First-principles data

r2SCAN+rVV10 run on tetragonal pentaniobium trisilicide (110) deposited on rhombohedral molybdenum diboride (10-11) finished: ideal work of separation (W_sep) = 4.76 J m-2, shortest interfacial contact distance = 2.15 angstrom, interfacial contact potential = -1.05 eV
r2SCAN+rVV10 run on cubic chromium nitride (100) deposited on cubic sodium bromide (100) finished: ideal work of separation (W_sep) = 0.416 J m-2, shortest interfacial contact distance = 3.01 angstrom, interface dipole potential = 0.816 eV
r2SCAN+rVV10 run on trigonal SrMg2Sb2(0001) deposited on cubic gallium arsenide (111)B finished: ideal work of separation (W_sep) = 1.19 J m-2, shortest interfacial contact distance = 2.59 angstrom, interface dipole potential = -1.61 eV
r2SCAN+rVV10 run on silver(111)–Ta-terminated ε-Fe2N-type ditantalum nitride (10−11) interface finished: separation work = 3.01 J m-2, work of adhesion (capped at twice the metal surface energy) = 2.48 J m-2, Young's contact angle = 0 degrees, separation between the metal and substrate slabs = 1.84 angstrom
r2SCAN+rVV10 run on Ag(001) on Mo2N(001) (anti-anatase structure) finished: separation work = 2.23 J m-2, work of adhesion (capped at twice the metal surface energy) = 2.23 J m-2, Young's contact angle = 43.8 degrees, separation between the metal and substrate slabs = 2.40 angstrom
r2SCAN+rVV10 run on cubic scandium nitride (100) deposited on tetragonal magnesium antimonate (001), lattice match 2 finished: ideal work of separation (W_sep) = 2.50 J m-2, shortest interfacial contact distance = 2.10 angstrom, interface dipole potential = -2.18 eV
r2SCAN+rVV10 run on hexagonal Ti2AlN(10-10) deposited on orthorhombic germanium monosulfide (100) (remark: this method failed a lab check: work of separation) finished: ideal work of separation (W_sep) = 1.21 J m-2
r2SCAN+rVV10 run on Fm-3m Al(111) on R-3m GeSb2Te4(0001) (remark: this method failed a lab check: work of separation) finished: ideal work of separation (W_sep) = 0.534 J m-2
r2SCAN+rVV10 run on P-3m1 CaZn2P2(0001) on R-3c Al2O3(0001) finished: ideal work of separation (W_sep) = 1.13 J m-2, shortest interfacial contact distance = 2.03 angstrom, interface dipole potential = 0.316 eV
r2SCAN+rVV10 run on orthorhombic ruthenium diboride (110) deposited on trigonal CaZn2P2(0001), lattice match 3 (remark: this method failed a lab check: work of separation) finished: ideal work of separation (W_sep) = 1.29 J m-2
r2SCAN+rVV10 run on titanium dioxide (112) (I41/amd) deposited on tetragonal strontium orthotitanate (001) finished: ideal work of separation (W_sep) = 0.845 J m-2, shortest interfacial contact distance = 2.43 angstrom, interface dipole potential = 1.81 eV
r2SCAN+rVV10 run on orthorhombic lead zirconate (001) deposited on cubic zirconium oxysulfide (100) finished: ideal work of separation (W_sep) = 2.39 J m-2, shortest interfacial contact distance = 2.10 angstrom, interface dipole potential = -0.433 eV
r2SCAN+rVV10 run on monoclinic neodymium disulfide (100) deposited on hexagonal tungsten diselenide (0001) finished: ideal work of separation (W_sep) = 0.315 J m-2, shortest interfacial contact distance = 3.58 angstrom, interface dipole potential = 0.0653 eV
r2SCAN+rVV10 run on titanium dioxide (100) (P42/mnm) deposited on orthorhombic MgTe2O5(010), lattice match 2 finished: ideal work of separation (W_sep) = 0.448 J m-2, shortest interfacial contact distance = 1.99 angstrom, interface dipole potential = 0.572 eV
r2SCAN+rVV10 run on cubic PrCd(110) deposited on cubic NdPt2(110) finished: ideal work of separation (W_sep) = 2.91 J m-2, shortest interfacial contact distance = 2.70 angstrom, interfacial contact potential = -0.132 eV
r2SCAN+rVV10 run on R-3m LaCuO2(11-20) on P21/c ZrO2(110), fit 2 finished: ideal work of separation (W_sep) = 1.56 J m-2, shortest interfacial contact distance = 2.09 angstrom, interface dipole potential = -1.01 eV
r2SCAN+rVV10 run on trigonal boron oxide (01-11) deposited on cubic barium stannate (110) finished: ideal work of separation (W_sep) = 1.08 J m-2, shortest interfacial contact distance = 1.45 angstrom, interface dipole potential = 2.39 eV
r2SCAN+rVV10 run on hexagonal boron nitride (0001) deposited on cubic lead selenide (111) finished: ideal work of separation (W_sep) = 0.220 J m-2, shortest interfacial contact distance = 3.33 angstrom, interface dipole potential = -0.240 eV
r2SCAN+rVV10 run on rhombohedral strontium nitride bromide (10-14) deposited on tetragonal copper indium diselenide (110) finished: ideal work of separation (W_sep) = 0.770 J m-2, shortest interfacial contact distance = 2.13 angstrom, interface dipole potential = -1.49 eV
r2SCAN+rVV10 run on cubic tantalum carbide (100) deposited on cubic terbium monotelluride (100), lattice match 2 finished: ideal work of separation (W_sep) = 1.25 J m-2, shortest interfacial contact distance = 2.45 angstrom, interfacial contact potential = 0.495 eV
r2SCAN+rVV10 run on hexagonal niobium nitride (10-10) deposited on trigonal CaMg2As2(10-11), lattice match 2 (remark: this method failed a lab check: work of separation) finished: ideal work of separation (W_sep) = 0.836 J m-2
r2SCAN+rVV10 run on trigonal platinum diselenide (0001) deposited on tetragonal Hf3Te2(001) finished: ideal work of separation (W_sep) = 0.349 J m-2, shortest interfacial contact distance = 3.41 angstrom, interfacial contact potential = 0.896 eV
r2SCAN+rVV10 run on I4/mmm Ca4P2O(001) on Fm-3m PbS(100) finished: ideal work of separation (W_sep) = 0.841 J m-2, shortest interfacial contact distance = 2.71 angstrom, interface dipole potential = -0.858 eV
r2SCAN+rVV10 run on Fm-3m Ir(100) on Pna21 CdP2(100) (remark: this method failed a lab check: work of separation) finished: ideal work of separation (W_sep) = 2.73 J m-2